MoReSnS6 (space group #156); SOGGA (remark: doubtful: it includes the strain energy of another functional's geometry); E_f: -0.36 eV/atom
Zr2PtNiSi4 (space group Pm); TPSS (remark: doubtful: it includes the strain energy of another functional's geometry); E_f: -0.52 eV/atom